Formula & Case & Functional & Remark & Spin-up minus spin-down s-electron count in the atomic PAW sphere [electrons] & p contribution to the atom's net spin in its projector augmented-wave (PAW) sphere [electrons] \\
\hline
a-InGaZnO$_4$ (cooling rate 3 K/ps) & O atom (neighbours Ga at 1.81 Å (which has 4 O), Zn at 1.95 Å (4 O), In at 2.19 Å (6 O); H at 2.20 Å; 2.2 Å from the defect) at interstitial H (charge 0; as H on metal; nearest metals Zn at 1.7 Å, Ga at 2.1 Å, Zn at 2.8 Å, Ga at 3.2 Å and In at 3.4 Å) & r²SCAN & a learned potential made the glass; this form is never the stable one in HSE06 & 0.004 & 0.089 \\